Crystal & Symmetry & Functional & Remark & Result \\
\hline
ZrPCl & P3m1 & LDA & - & calculated electronic band gap 1.7 eV \\
SrPbTi2O6 & I-42m & PBE & doubtful & orientationally averaged effective hole mass (harmonic average) 1.132 m_e \\
HgS2 & Pa-3 & MACE-MPA-0 (machine-learned potential) & without LO-TO splitting & ω_max(Γ) 467 cm^-1 \\
trigonal InAlBN₃ & P3m1, #156 & PET-OMAD-S (machine-learned potential) & - & mean atomic volume 10 Å³/atom \\